Simulation summary

* an O vacancy near the interface of amorphous Al2O3 on amorphous In3GaZn2O8, 0.4 Å into the amorphous Al2O3 from interface 2, total charge +1, reaction: H in the O vacancy → the vacancy + H on a nearby anion: HISS (remark: one path at one site in one model; not checked against measurements) barrier for the forward reaction 1.78 eV